Calculated properties

r2SCAN-D4//ωB97X-D3(BJ) predicts that the gas-phase reaction HfCpCl3 + SiF(OSiH3)3 → HfCpCl2F + SiCl(OSiH3)3 (second reactant: a molecular model of a fluoride; surface modeled: silica) (remark: not checked against measurements; another of the model's groups binds in the highest saddle, which may lie too low) has an enthalpy barrier at 298 K with respect to the free reactants on the singlet potential energy surface of 56.4 kJ/mol.

DFT (r2SCAN) gives the Σ37 (610)[001] symmetric tilt grain boundary in fcc Cu (remark: this method missed its lab check) an excess energy of the grain boundary per unit area of 0.888 J/m2 and an excess volume per unit area of 0.17 angstrom.